According to SevenNet-l3i5 (machine-learned potential), Fe9Se8 (Fm-3m) has a mean atomic volume of 18 A^3/atom.
At the DFT (LDA) level, CoRh2Hf3 (No. 123) (remark: doubtful: a missing or small moment may come from starting with too little spin, or none) shows a density of states within about 0.4 eV of the Fermi energy of 0.928 states/eV per atom.
At the AK13 level, neutral Rh_i in RhHgF6 (No. 148) (32-atom simulation cell) shows a net magnetic moment of the simulation cell (spin only) of 0.999 μB and a maximum local spin moment of 0.245 μB.
At the r2SCAN+D3(BJ) level, the (110) surface of Y3CuO6 (P-1) (11.5 Å film) shows an electron affinity of 4.8 eV.
According to DFT-PBEsol, SnYSi (No. 43) (remark: doubtful: the cell and its end members may not have kept one structure) has an excess enthalpy over a mechanical mixture of I41/amd YSi2 and I41/amd YSn2 of 77.78 meV per atom.
At the DFT-HSE06 level, an ilmenite-type sodium manganese trichloride(10-11) slab (slab thickness = 10.8 Å) (remark: doubtful: the result may have an error that comes from the set-up or the analysis) shows a maximum local spin moment of 4.609 μB.
According to DFT-PBEsol, S_Te in BiGaTe2 (No. 166) (1 out of 14) (remark: doubtful) has a substitutional energy of -0.2 eV.
At the DFT (LDA) level, Hf6CN2 (No. 162) (remark: doubtful: it includes the strain energy of another functional's geometry) shows an E_f of -1.2 eV/atom.
At the TASK level, InScSe2 (No. 166) shows an electron effective mass of 0.81 m_0.
At the PET-OMat-S (machine-learned potential) level, Au_Cu in copper aluminate (No. 141) (1 out of 4) shows a substitutional energy of 2.8 eV.
According to HISS, a neutral As vacancy in Y4AsSe3 (Pm-3m) (32-atom cell) has a density of states within about 0.4 eV of the Fermi energy of 0.429 states/eV per atom.
At the DFT-HSE06 level, Zn2Mg2STe3 (No. 6) shows a calculated largest eigenvalue gap in the neighborhood of the Fermi level of 2.328 eV and a calculated highest occupied to lowest unoccupied eigenvalue gap of 2.328 eV.
At the DFT-HSE06 level, AgRhCa2N (No. 123) shows a density of states within about 0.4 eV of the Fermi energy of 0.311 states/eV per atom.
At the optB86b-vdW level, neutral V_Zn (next to 1 Se and 3 Te) in Zn2CdSe2Te (No. 156) (24-atom simulation cell) shows a calculated largest eigenvalue gap in the neighborhood of the Fermi level of 0.545 eV and a calculated highest occupied to lowest unoccupied eigenvalue gap of 0.000 eV.
According to r2SCAN+D3(BJ), Te_S (site 2 of 3) in Al2Ga6Se5S3 (No. 156) (1 out of 9) has a substitutional energy of 0.8 eV.
At the DFT-PBEsol level, FeMo2Ta3 (No. 123) shows a calculated band gap Eg of 0.0 eV.
At the DFT-HSE06 level, a ZnHg2Se3(11-20) slab (No. 156) (slab thickness = 4.2 Å) shows a calculated band gap Eg of 2.3 eV.
According to DFT (LDA), a two-dimensional (2D) nanosheet of CdCa2I6 (No. 12) (1 monolayer) has an ionization energy of 6.8 eV.
According to DFT-HSE06, a ZrCu2F8(101) slab (No. 97) (slab thickness = 4.7 Å) has a magnetic moment of 0.2 μB/atom.
At the DFT-PBEsol level, Se_Sb (site 1 of 3) in Ga7As4Sb3 (No. 1) (1 out of 6) (remark: doubtful) shows a substitutional energy of -0.3 eV.
According to DFT-r2SCAN, a two-dimensional (2D) nanosheet of Mo3Nb2Se10 (No. 8) (layer count 2) has a work function φ of 5.5 eV.
According to HLE17, magnesium orthovanadate (No. 166) has an onset energy of strong light absorption (abs. coeff. 10/μm) of 3.470 eV, a reflectance (589 nm) of 14.85 %, a refractive index at 589 nm of 2.254, an optical extinction coefficient at a wavelength of 589 nm of 0.000, a refractive index at 193 nm of 1.736 and an optical extinction coefficient at a wavelength of 193 nm of 0.922.
At the DFT-HSE06 level, B_Si in stannite ZnCu2SiTe4 (1 out of 4) (remark: doubtful: it includes the strain energy of another functional's geometry) shows a substitutional energy of 1.6 eV.
According to DFT-r2SCAN, Ge_C (site 2 of 2) in Ti4C3O (No. 65) (1 out of 12) has a density of states within about 0.4 eV of the Fermi energy of 0.337 states/eV per atom.